Q: What does rev-vdW-DF2//r²SCAN+rVV10 give for the reaction N-H* + B2H6 → N-B2H5* + H2 on amorphous Si$_{2}$N$_{2}$O with surface coverages of 1.7 nm⁻² for NH$_{2}$, 3.4 nm⁻² for OH and 3.4 nm⁻² for NH (supercell area of 1.18 nm²) (remark: not checked against measurements; its edge-sharing tetrahedra may be unusually reactive; one patch of a glass that a learned potential made; other bonds change too; the slab has a lower form)?
A: The reaction energy with the products still adsorbed, referenced to the separated reactants is -0.76 eV, the overall reaction energy, separated reactants to separated products is -0.69 eV and the energy of desorption of the volatile product is 0.06 eV.

Task: estimate the r²SCAN+rVV10 result for the reaction HfCl4 → HfCl3* + Cl* at a full inhibitor layer of 2,2,6,6-tetramethyl-3,5-heptanedione (enol) (bound by Hthd → C11H19O2* + ½ H2; 1.9 per nm²) on clean Ru(0001) (supercell area of 1.57 nm²) (remark: not checked against measurements; other bonds change too; the inhibitors move aside, over an unknown barrier).
Answer: reaction energy with the products still adsorbed, referenced to the separated reactants -2.99 eV

Task: estimate the HSE06-D3(BJ)//r²SCAN+rVV10 result for the reaction [C2H6N]* + HfCl4 → Cl* + [C2H6N]HfCl3* at a full inhibitor layer of (dimethylamino)trimethylsilane (bound by SiMe3(NMe2) → SiC3H9* + C2H6N*; 0.8 per nm²) on bare amorphous HfO$_{2}$ substrate (supercell area of 1.19 nm²) (remark: not checked against measurements; one patch of a glass that a learned potential made; other bonds change too).
Answer: overall reaction energy, separated reactants to separated products -0.28 eV

Q: What does ωB97M-V//r²SCAN+rVV10 give for the reaction OH* + BuPO3H2 → O2P(OH)Bu* + H2O (BuPO3H2 = butylphosphonic acid) on a-Al$_{2}$O$_{3}$ slab with 7.2 surface OH per nm² (supercell area of 1.11 nm²) (remark: not checked against measurements; one patch of a glass that a learned potential made; other bonds change too; the path is probably at a poor site; the slab has a lower form)?
A: The reaction energy with the products still adsorbed, referenced to the separated reactants is -1.60 eV, the overall reaction energy, separated reactants to separated products is -0.52 eV and the energy of desorption of the volatile product is 1.08 eV.